Calculated properties

| Compound | Symmetry | System | Functional | Remark | Result |
|---|---|---|---|---|---|
| ZrN | Fm-3m, No. 225 | pure shear stress on the (110) plane in the [1-10] direction | DFT (PBEsol) | the same calculation in r2SCAN missed its lab check; in r2SCAN an instability sets in before the peak | theoretical strength in shear τth (first local maximum of the Cauchy stress) 27.9 GPa |
| gas-phase EI fragmentation pathway MoFCl5 + e⁻ → MoFCl4 + Cl⁺ + 2e⁻ | - | - | CCSD(T)//ωB97X-D3(BJ) | not checked against measurements; some of this molecule's thresholds have a large triples correction | 0 K thermochemical threshold energy 14.23 eV |
| the reaction C2H6* → 2 CH3* on Sc/Si-terminated ScSi(010) (axes c < a < b) | - | - | RPBE//rev-vdW-DF2 | not checked against measurements | reaction energy with each species adsorbed separately 0.06 eV |
| (0001) surface of hexagonal La2O3, initially bare, after adsorbing 3.3 HCl per square nanometre | - | surface unit cell of 1.20 nm² | rev-vdW-DF2//r²SCAN+rVV10 | a rebuilt layer, which a real surface needn't reach | modification-induced vacuum level shift, measured against the potential deep inside the slab 0.68 eV |
| Ni adatom on freestanding monolayer 2H-WS2 under 4% biaxial tensile strain | - | - | rev-vdW-DF2 | - | ground-state charge for electron chemical potential at midgap 0.00 e |
| RhSi | Pnma, No. 62 | interstitial Mo | RPBE on r²SCAN geometries | not checked against measurements; it pushes an atom of Rh off its site | solution energy of Mo relative to bulk Mo 3.91 eV |
| transfer of one oxygen atom from O3* to the surface, leaving O2*, on Rh(211) initially covered with 1.7 Cp rings/nm² | - | 1.78 nm² surface supercell | RPBE//rev-vdW-DF2 | it may split as it lands; the search may have missed a lower arrangement of the layer; no saddle was found on the path | height of the proposed path's energy maximum above the individually adsorbed products 2.75 eV |
| transition state of the gas-phase abstraction Rh(C2H4)2(acac) + Cl → Rh(CH3C(O)CHC(CH2)O)(C2H4)2 + HCl | - | doublet path; acac: acetylacetonate | ωB97X-D3(BJ) | - | length of the C-H bond being cleaved 1.31 Å; Mayer bond order of the breaking C–H bond 0.50; interatomic distance R(Cl-H) of the incipient bond 1.52 Å; Mayer's bond order for the nascent chlorine-hydrogen bond 0.53 |